Computed values

orthorhombic MgPdIr2O6 (Cmmm) was studied in r²SCAN, where its average on-site plus induced spin moment μs per Ir equals 0.84 Bohr magnetons.

Within r²SCAN, monoclinic Ba2B2O5 (P21/c) is found to have a formation energy per atom of -3.0 eV per atom.

Within r2SCAN+rVV10, orthorhombic K2LiMgCl5 (Cmc21) is found to have a conduction-band density-of-states effective mass of 0.44 m₀, a NC (300 K) of 7.2e+18 per cm³, a ΔE to next CB of 0.73 eV, a mh* of 3.3 m₀, a density of states effective mass of holes of 6.9 m₀ and a Nv at 300 K of 4.6e+20 per cm³.

Within r2SCAN+rVV10, rhombohedral K2TlSbI6 (R3) is found to have a calculated minimum vertical band gap in the presence of SOC of 1.22 eV.